{"formula": "Si4O5N2 on Si(001)", "case": "Si dangling bond (backed by three Si, a centre of the Pb family) with N in place of the Si (charge 0; 0.8 Å into the Si from the interface; nearest its centre are N at 0.0 Å, Si at 1.8 Å and Si at 1.8 Å) in a stack", "xc": "PBEsol on HSE06 geometries", "remark": "atoms' shifts narrowly missed their lab check; one small model of the interface", "initial-state Si 2p binding-energy shift caused by the defect (mean over 3 atoms 3.6 Å from the defect's centre) [eV]": 0.04, "initial-state Si 2p binding-energy shift caused by the defect (mean over 2 atoms 3.7 Å from the defect's centre, the lower in value of 2 sorts there) [eV]": 0.05, "initial-state Si 2p binding-energy shift caused by the defect (one atom 3.7 Å from the defect's centre, the higher in value of 2 sorts there) [eV]": 0.12, "initial-state O 1s binding-energy shift caused by the defect (one atom 3.7 Å from the defect's centre) [eV]": -0.10, "initial-state O 1s binding-energy shift caused by the defect (one atom 3.8 Å from the defect's centre) [eV]": -0.09, "initial-state Si 2p binding-energy shift caused by the defect (one atom 3.8 Å from the defect's centre) [eV]": 0.08}